Computed values

formula & symmetry & functional & result \\
\hline
orthorhombic AgNaSe & #29 & r²SCAN & m$_h$* along the heaviest direction 1.48 m₀; energy separation to the next band at the valence band maximum 0.39 eV; minimum interband spacing to the next-higher band over near-edge electron states 1.23 eV; minimum splitting between the top two valence bands near the VBM 0.31 eV; averaged effective mass of the heavier carrier type (electron or hole) 0.80 m₀ \\
Co2AlSi & Fm-3m & r2SCAN, Reuss's bound at 300 K & r2SCAN Reuss-averaged bulk modulus at 300 K 210.9 GPa \\
monoclinic Cd$_2$Li$_5$O$_4$ & #13 & HSE & magnetic moment per atom 0.00 μB/atom \\
monoclinic Zn$_3$Mg$_2$Si$_4$P$_9$ & #5 & r²SCAN & volume 19.9 Å³ per atom \\